r²SCAN shifted to the HSE06 gap run on AgCu2F8 (space group P21/c) finished: long-wavelength index of refraction = 1.98, ion-clamped dielectric constant = 3.91, refractive index n (λ = 589 nm) = 2.18, long-wavelength birefringence = 0.534, 589 nm birefringence = 0.702, direct absorption onset at α = 1 μm⁻¹ = 2.60 eV
r²SCAN shifted to the HSE06 gap run on MgAl(HPO4)(PO4)·2H2O (space group P21) finished: long-wavelength index of refraction = 1.53, ion-clamped dielectric constant = 2.35, refractive index n (λ = 589 nm) = 1.54, long-wavelength birefringence = 0.027, 589 nm birefringence = 0.027, Vd = 90
r²SCAN+rVV10 shifted to the HSE06 gap run on CaCd3Br8 (space group R-3m) finished: long-wavelength index of refraction = 1.94, ion-clamped dielectric constant = 3.75, refractive index n (λ = 589 nm) = 1.99, long-wavelength birefringence = 0.029, 589 nm birefringence = 0.031, Vd = 27
r²SCAN shifted to the HSE06 gap run on KNbS6 (space group Cc) finished: long-wavelength index of refraction = 2.43, ion-clamped dielectric constant = 5.89, refractive index n (λ = 589 nm) = 2.62, long-wavelength birefringence = 0.192, 589 nm birefringence = 0.232, direct absorption onset at α = 1 μm⁻¹ = 2.68 eV
r²SCAN shifted to the HSE06 gap run on HoCrO4Br (space group C2/m) finished: long-wavelength index of refraction = 2.24, ion-clamped dielectric constant = 5.03, refractive index n (λ = 589 nm) = 2.43, long-wavelength birefringence = 0.219, 589 nm birefringence = 0.245, direct absorption onset at α = 1 μm⁻¹ = 1.51 eV
r²SCAN+rVV10 shifted to the HSE06 gap run on RbAgNpBr6 (space group P-31c) finished: long-wavelength index of refraction = 1.83, ion-clamped dielectric constant = 3.33, refractive index n (λ = 589 nm) = 1.91, long-wavelength birefringence = 0.030, 589 nm birefringence = 0.062, direct absorption onset at α = 1 μm⁻¹ = 2.44 eV
r²SCAN+U shifted to the HSE06 gap run on CuMnP2O7 (space group C2) finished: long-wavelength index of refraction = 1.90, ion-clamped dielectric constant = 3.62, refractive index n (λ = 589 nm) = 2.78, long-wavelength birefringence = 0.486, 589 nm birefringence = 2.277, direct absorption onset at α = 1 μm⁻¹ = 2.21 eV
r²SCAN+U shifted to the HSE06 gap run on HfV2MoO6 (space group R3) finished: long-wavelength index of refraction = 2.34, ion-clamped dielectric constant = 5.50, refractive index n (λ = 589 nm) = 3.28, long-wavelength birefringence = 0.017, 589 nm birefringence = 0.433, direct absorption onset at α = 1 μm⁻¹ = 2.07 eV
r²SCAN+rVV10 shifted to the HSE06 gap run on Na2B2O4(OH)4·6H2O (space group P-1) finished: long-wavelength index of refraction = 1.48, ion-clamped dielectric constant = 2.19, refractive index n (λ = 589 nm) = 1.49, long-wavelength birefringence = 0.080, 589 nm birefringence = 0.084, Vd = 82
r²SCAN+rVV10 shifted to the HSE06 gap run on K2Te3 (potassium tritelluride) (space group Pnma) finished: long-wavelength index of refraction = 2.93, ion-clamped dielectric constant = 8.61, refractive index n (λ = 589 nm) = 4.20, long-wavelength birefringence = 1.556, 589 nm birefringence = 3.724, direct absorption onset at α = 1 μm⁻¹ = 1.80 eV
r²SCAN shifted to the HSE06 gap run on CaF2 (calcium fluoride) (space group P-62m) finished: long-wavelength index of refraction = 1.51, ion-clamped dielectric constant = 2.27, refractive index n (λ = 589 nm) = 1.51, long-wavelength birefringence = 0.011, 589 nm birefringence = 0.012, Vd = 110; vs expt.: CaF2 (Fm-3m): refractive index 1.43 (typical value), electronic permittivity 2.056 (at visible frequencies), size of the birefringence 0.0025 (evaporated film, from columnar microstructure, optic axis normal to film)
r²SCAN shifted to the HSE06 gap run on Na2Mg2FeH8 (space group Pbam) finished: long-wavelength index of refraction = 1.81, ion-clamped dielectric constant = 3.26, refractive index n (λ = 589 nm) = 1.84, long-wavelength birefringence = 0.084, 589 nm birefringence = 0.092, Vd = 31